Calculated properties

| compound | case | method | remark | log10(rate/s⁻¹) per free site, from the gas at 1 Torr and 25 °C | log10(rate/s⁻¹) per free site, from the gas at 1 Torr and 250 °C | log10(rate/s⁻¹) per free site, from the gas at 1 Torr and 600 °C | log10 of the first-order rate constant in s⁻¹ for reaction of the adsorbed reactant at 25 °C | log10 of the first-order rate constant in s⁻¹ for reaction of the adsorbed reactant at 250 °C |
|---|---|---|---|---|---|---|---|---|
| Si(100)(2×1)-H, one H atop each dimer atom | etch step (*Si)2(*SiH)SiCl + HCl(g) → (*Si)(*SiH)SiCl2 + *SiH (HCl breaking the Si-Si back bond), lateral cell area of 1.18 nm² | transition-state theory on ωB97M-V//r2SCAN+rVV10 | r2SCAN+rVV10 missed its lab check on barriers; other bonds change too | -22.9 | -11.8 | -5.8 | -16.3 | -4.1 |